DFT results

Compound  Space group  Functional  Result
TaTi₃C  #12  r²SCAN  absorptive part of the interband relative permittivity at 0.5 eV 65; absorptive part of the interband relative permittivity at 0.75 eV 48; absorptive part of the interband relative permittivity at 1 eV 37; absorptive part of the interband relative permittivity at 1.25 eV 30; absorptive part of the interband relative permittivity at 1.5 eV 24; absorptive part of the interband relative permittivity at 2 eV 19
Ag₃Pt  #123  r²SCAN  absorptive part of the interband relative permittivity at 0.5 eV 45; absorptive part of the interband relative permittivity at 0.75 eV 32; absorptive part of the interband relative permittivity at 1 eV 16; absorptive part of the interband relative permittivity at 1.25 eV 12; absorptive part of the interband relative permittivity at 1.5 eV 13; absorptive part of the interband relative permittivity at 2 eV 13
Pt2CuSn  P4/mmm  r²SCAN  absorptive part of the interband relative permittivity at 0.5 eV 25; absorptive part of the interband relative permittivity at 0.75 eV 15; absorptive part of the interband relative permittivity at 1 eV 12; absorptive part of the interband relative permittivity at 1.25 eV 10; absorptive part of the interband relative permittivity at 1.5 eV 14; absorptive part of the interband relative permittivity at 2 eV 20
ScNi2Ga  Fm-3m  r²SCAN  absorptive part of the interband relative permittivity at 3 eV 9.0; absorptive part of the interband relative permittivity at 5 eV 11
ZnRh₂Ni₂  #12  r²SCAN  absorptive part of the interband relative permittivity at 0.5 eV 96; absorptive part of the interband relative permittivity at 0.75 eV 74; absorptive part of the interband relative permittivity at 1 eV 61; absorptive part of the interband relative permittivity at 1.25 eV 54; absorptive part of the interband relative permittivity at 1.5 eV 46; absorptive part of the interband relative permittivity at 2 eV 30
InAu₄Sc₂Ca  #166  r²SCAN  absorptive part of the interband relative permittivity at 0.5 eV 82; absorptive part of the interband relative permittivity at 0.75 eV 79; absorptive part of the interband relative permittivity at 1 eV 51; absorptive part of the interband relative permittivity at 1.25 eV 31; absorptive part of the interband relative permittivity at 1.5 eV 20; absorptive part of the interband relative permittivity at 2 eV 15
Ir₃ZrMg₂  #65  r²SCAN  absorptive part of the interband relative permittivity at 0.5 eV 37; absorptive part of the interband relative permittivity at 0.75 eV 17; absorptive part of the interband relative permittivity at 1 eV 17; absorptive part of the interband relative permittivity at 1.25 eV 23; absorptive part of the interband relative permittivity at 1.5 eV 27; absorptive part of the interband relative permittivity at 2 eV 18
Al₅Mg₃Sr₄  #194  r²SCAN  absorptive part of the interband relative permittivity at 3 eV 11; absorptive part of the interband relative permittivity at 5 eV 3.3
AuCuZr₆  #200  r²SCAN  absorptive part of the interband relative permittivity at 0.5 eV 72; absorptive part of the interband relative permittivity at 0.75 eV 46; absorptive part of the interband relative permittivity at 1 eV 49; absorptive part of the interband relative permittivity at 1.25 eV 41; absorptive part of the interband relative permittivity at 1.5 eV 46; absorptive part of the interband relative permittivity at 2 eV 24
Bi₂Pd₃Sb  #63  r²SCAN  absorptive part of the interband relative permittivity at 0.5 eV 91; absorptive part of the interband relative permittivity at 0.75 eV 64; absorptive part of the interband relative permittivity at 1 eV 53; absorptive part of the interband relative permittivity at 1.25 eV 39; absorptive part of the interband relative permittivity at 1.5 eV 25; absorptive part of the interband relative permittivity at 2 eV 13
cubic antiperovskite SnSr₃O  -  r2SCAN+rVV10  absorptive part of the interband relative permittivity at 0.5 eV 7.9; absorptive part of the interband relative permittivity at 0.75 eV 6.6; absorptive part of the interband relative permittivity at 1 eV 7.0; absorptive part of the interband relative permittivity at 1.25 eV 7.3; absorptive part of the interband relative permittivity at 1.5 eV 7.5; absorptive part of the interband relative permittivity at 2 eV 8.0
Zn₃Pt₄Sc  #139  r²SCAN  absorptive part of the interband relative permittivity at 3 eV 17; absorptive part of the interband relative permittivity at 5 eV 8.4
Cu₂Zr  #191  r²SCAN  absorptive part of the interband relative permittivity at 3 eV 12; absorptive part of the interband relative permittivity at 5 eV 5.6
ScMg2Au2  Pmmn  r²SCAN  absorptive part of the interband relative permittivity at 3 eV 8.3; absorptive part of the interband relative permittivity at 5 eV 5.5
RhPd₂Sb  #123  r²SCAN  absorptive part of the interband relative permittivity at 0.5 eV 43; absorptive part of the interband relative permittivity at 0.75 eV 40; absorptive part of the interband relative permittivity at 1 eV 57; absorptive part of the interband relative permittivity at 1.25 eV 46; absorptive part of the interband relative permittivity at 1.5 eV 39; absorptive part of the interband relative permittivity at 2 eV 31
MnRh₂Si  #123  r²SCAN  absorptive part of the interband relative permittivity at 0.5 eV 38; absorptive part of the interband relative permittivity at 0.75 eV 35; absorptive part of the interband relative permittivity at 1 eV 34; absorptive part of the interband relative permittivity at 1.25 eV 28; absorptive part of the interband relative permittivity at 1.5 eV 20; absorptive part of the interband relative permittivity at 2 eV 15
Mg6PdAu  I4/mmm  r²SCAN  absorptive part of the interband relative permittivity at 3 eV 5.5; absorptive part of the interband relative permittivity at 5 eV 2.0
RuTa₁₁  #71  r²SCAN  absorptive part of the interband relative permittivity at 3 eV 16; absorptive part of the interband relative permittivity at 5 eV 13
In₃HgF₃  #11  r2SCAN+rVV10  absorptive part of the interband relative permittivity at 3 eV 9.7; absorptive part of the interband relative permittivity at 5 eV 3.7
Ag₂SrGeTe₄  #23  r2SCAN+rVV10  absorptive part of the interband relative permittivity at 3 eV 7.7; absorptive part of the interband relative permittivity at 5 eV 10
La3Ru8P8  P4/mmm  r²SCAN  absorptive part of the interband relative permittivity at 0.5 eV 37; absorptive part of the interband relative permittivity at 0.75 eV 21; absorptive part of the interband relative permittivity at 1 eV 17; absorptive part of the interband relative permittivity at 1.25 eV 18; absorptive part of the interband relative permittivity at 1.5 eV 18; absorptive part of the interband relative permittivity at 2 eV 14
Al₅Cu₇Zr  #44  r²SCAN  absorptive part of the interband relative permittivity at 3 eV 15; absorptive part of the interband relative permittivity at 5 eV 8.6
LaMgAl4  P6/mmm  r²SCAN  absorptive part of the interband relative permittivity at 0.5 eV 71; absorptive part of the interband relative permittivity at 0.75 eV 66; absorptive part of the interband relative permittivity at 1 eV 65; absorptive part of the interband relative permittivity at 1.25 eV 41; absorptive part of the interband relative permittivity at 1.5 eV 33; absorptive part of the interband relative permittivity at 2 eV 24
1T-TaSe2  P-3m1  r2SCAN+rVV10  absorptive part of the interband relative permittivity at 0.5 eV 10; absorptive part of the interband relative permittivity at 0.75 eV 14; absorptive part of the interband relative permittivity at 1 eV 16; absorptive part of the interband relative permittivity at 1.25 eV 14; absorptive part of the interband relative permittivity at 1.5 eV 11; absorptive part of the interband relative permittivity at 2 eV 4.2
InIrTi₄  #12  r²SCAN  absorptive part of the interband relative permittivity at 0.5 eV 42; absorptive part of the interband relative permittivity at 0.75 eV 41; absorptive part of the interband relative permittivity at 1 eV 43; absorptive part of the interband relative permittivity at 1.25 eV 41; absorptive part of the interband relative permittivity at 1.5 eV 33; absorptive part of the interband relative permittivity at 2 eV 25
Cu3Si  Pm-3n  r²SCAN  absorptive part of the interband relative permittivity at 3 eV 16; absorptive part of the interband relative permittivity at 5 eV 6.9
Zr₅Si₃Sb  #193  r²SCAN  absorptive part of the interband relative permittivity at 0.5 eV 42; absorptive part of the interband relative permittivity at 0.75 eV 41; absorptive part of the interband relative permittivity at 1 eV 35; absorptive part of the interband relative permittivity at 1.25 eV 29; absorptive part of the interband relative permittivity at 1.5 eV 26; absorptive part of the interband relative permittivity at 2 eV 21
AuPtNb₂  #65  r²SCAN  absorptive part of the interband relative permittivity at 3 eV 16; absorptive part of the interband relative permittivity at 5 eV 9.9
AlZnRuNi  #47  r²SCAN  absorptive part of the interband relative permittivity at 0.5 eV 34; absorptive part of the interband relative permittivity at 0.75 eV 29; absorptive part of the interband relative permittivity at 1 eV 22; absorptive part of the interband relative permittivity at 1.25 eV 20; absorptive part of the interband relative permittivity at 1.5 eV 21; absorptive part of the interband relative permittivity at 2 eV 19
hcp dysprosium  #194  r²SCAN  absorptive part of the interband relative permittivity at 3 eV 12; absorptive part of the interband relative permittivity at 5 eV 3.5
Ti3TcRh2  P4/mmm  r²SCAN  absorptive part of the interband relative permittivity at 3 eV 25; absorptive part of the interband relative permittivity at 5 eV 13
Al₃Ir₄Sc  #123  r²SCAN  absorptive part of the interband relative permittivity at 0.5 eV 43; absorptive part of the interband relative permittivity at 0.75 eV 48; absorptive part of the interband relative permittivity at 1 eV 30; absorptive part of the interband relative permittivity at 1.25 eV 18; absorptive part of the interband relative permittivity at 1.5 eV 15; absorptive part of the interband relative permittivity at 2 eV 13